{"formula": "CrRhPtPd", "sg": "P4mm", "case": "biaxially strained by +3% in the (100) plane", "xc": "HSE06", "density of states within about 0.4 eV of the Fermi energy [states/eV per atom]": 0.548, "largest local magnetic moment (spin contribution) [μ_B]": 3.313}
{"formula": "Ge3Si2C", "sg": "P3m1", "case": "at 6 GPa", "xc": "GFN1-xTB (tight binding)", "density of states within about 0.4 eV of the Fermi energy [states/eV per atom]": 0.194}